First-principles data

We ran MACE-MPA-0 (machine-learned potential) on PdNi7 (P2/m) and found that its formation energy is 0.0 eV per atom.

We ran DFT (PBEsol) on SnPbGe2 (P-4m2) and found that its formation energy is 0.2 eV per atom.

When TaWCN (Pmm2) is calculated with rVV10, the formation energy is -0.6 eV per atom.

When VWO5 (Pmc2_1) is calculated with DFT (PBE) (remark: doubtful: it includes the strain energy of another functional's geometry), the formation energy is -2.2 eV per atom.

When PbGe9 (C2) is calculated with r2SCAN meta-GGA (remark: doubtful: it includes the strain energy of another functional's geometry), the formation energy is 0.4 eV per atom.

We ran PBE+U on Rb2VF7 (Pmmn) and found that its formation energy is -3.0 eV per atom.

When KLiSe2 (P63/mmc) is calculated with DFT-LDA (remark: doubtful: it includes the strain energy of another functional's geometry), the formation energy is -0.8 eV per atom.

When ordered PbZr0.5Ti0.5O3 (Fm-3m) is calculated with DFT (PBE), the formation energy is -2.3 eV per atom.

We ran DFT (PBE) on SbTaO4 (Cmmm) and found that its formation energy is -2.1 eV per atom.

We ran SevenNet-l3i5 (machine-learned potential) on Ru3Cu3Al2 (R-3m) and found that its formation energy is -0.1 eV per atom.

We ran MACE-MPA-0 (machine-learned potential) on tantalum ditelluride (P6_3/mmc) (remark: doubtful: it includes the strain energy of another functional's geometry) and found that its formation energy is -0.3 eV per atom.

We ran rSCAN on Ba2TiSnO6 (P4/mmm) (remark: doubtful: it includes the strain energy of another functional's geometry) and found that its formation energy is -2.9 eV per atom.

We ran PET-OMat-S (machine-learned potential) on Ti2Zr3Al (R32) and found that its formation energy is -0.1 eV per atom.

When Cs2CuBiI6 (P4/mmm) is calculated with DFT (PBE), the formation energy is -0.9 eV per atom.

When ordered In0.375Ga0.5Al0.125P (Pm) is calculated with DFT (PBE), the formation energy is -0.4 eV per atom.

When TaW (P2/m) is calculated with r2SCAN meta-GGA (remark: doubtful: it includes the strain energy of another functional's geometry), the formation energy is 0.0 eV per atom.

We ran r2SCAN+D3(BJ) on lanthanum ditelluride (Pa-3) and found that its formation energy is -1.3 eV per atom.

When PtCuGe2 (Pnnm) is calculated with PET-OMat-S (machine-learned potential), the formation energy is -0.2 eV per atom.

We ran DFT (PBE) on AgNiAl2 (P-6m2) and found that its formation energy is -0.3 eV per atom.

When scandium aluminate (C2/m) is calculated with MACE-MPA-0 (machine-learned potential), the formation energy is -3.3 eV per atom.

When cubic double perovskite Ba2ZnReO6 is calculated with DFT (PBE), the formation energy is -2.1 eV per atom.

When TaSiC2 (P-4m2) is calculated with r2SCAN meta-GGA, the formation energy is 0.1 eV per atom.

When TaZrV2Si4 (Pmm2) is calculated with TPSS (remark: doubtful: it includes the strain energy of another functional's geometry), the formation energy is -0.4 eV per atom.

When AlB3N4 (P-6m2) is calculated with MACE-MPA-0 (machine-learned potential) (remark: doubtful: it includes the strain energy of another functional's geometry), the formation energy is -0.6 eV per atom.